Simulation summary

Crystal	Space group	Functional	Remark	Energy of mixing from Sc3S4 and Lu3S4 in the C2/m structure [meV/atom]
LuSc2S4	No. 12	r²SCAN+SOC	doubtful: it includes the strain energy of another functional's geometry	-1.976